Relaxed structures from a DFT study of a free-standing (101) film of 5 cation layers cut from tetragonal (P42/nmc) HfO2; indexed on a 3.6 × 3.6 × 5.2 Å cell, with 1 HCl taken up on each face per 45 Å² cell

They can include metastable forms, forms that only their symmetry keeps from distorting, and reference structures, such as a clean host or a free molecule. Many lattices were held, and may come from another functional. Learned potentials proposed many of the starting structures, and made any amorphous part.

A film (2 Cl, 2 H, 20 Hf and 40 O atoms), relaxed in r2SCAN+rVV10:
64
Lattice="7.1306 0 0 3.5653 6.2695 0 0 0 31.1" pbc="T T F"
Cl 1.935 1.45 7
H 3.696 0.233 7.601
O 4.079 0.011 8.464
O 7.05 0.216 8.929
O 5.33 3.614 8.968
O 8.971 3.684 9.029
Hf 1.682 1.487 9.415
Hf 3.598 4.562 9.551
Hf 5.384 1.378 9.702
Hf 7.155 4.522 9.679
O 3.51 2.088 10.209
O 7.167 2.387 10.194
O 5.578 5.884 10.345
O 8.746 5.781 10.558
O 3.662 4.41 11.552
O 7.06 4.376 11.73
O 5.395 1.678 11.848
O 1.739 1.595 12.007
Hf 3.554 2.493 12.482
Hf 7.143 2.504 12.539
Hf 5.371 5.672 12.456
Hf 8.9 5.636 12.559
O 7.102 0.192 13.146
O 3.598 0.284 13.077
O 8.98 3.762 13.35
O 5.281 3.762 13.387
O 3.542 2.337 14.582
O 7.161 2.36 14.564
O 5.371 5.901 14.821
O 8.885 5.848 14.874
Hf 7.126 0.459 15.428
Hf 5.335 3.603 15.421
Hf 8.908 3.617 15.445
Hf 3.566 0.478 15.465
O 3.575 4.5 16.006
O 7.103 4.427 16.073
O 1.763 1.711 16.302
O 5.385 1.743 16.296
O 3.673 0.301 17.489
O 7.071 0.312 17.532
O 5.285 3.8 17.799
O 8.941 3.872 17.752
Hf 1.722 1.6 18.319
Hf 5.339 1.58 18.389
Hf 3.565 4.715 18.351
Hf 7.087 4.659 18.432
O 7.134 2.505 18.812
O 3.495 2.372 19.034
O 5.432 5.993 19.125
O 8.864 5.915 19.335
O 3.863 4.505 20.352
O 6.893 4.489 20.564
O 1.682 1.708 20.651
O 5.383 1.981 20.702
Hf 3.472 2.642 21.154
Hf 5.309 5.891 21.161
Hf 8.831 5.82 21.328
Hf 7.207 2.595 21.588
O 7.045 0.357 21.823
O 3.543 0.519 21.912
O 9.016 3.897 21.93
Cl 4.992 4 22.984
O 7.446 2.309 23.504
H 7.73 3.005 24.1
